trigonal Na3BrF2 (P-3m1, no. 164)
functional: r2SCAN meta-GGA
average volume per atom: 16.4 Å^3/atom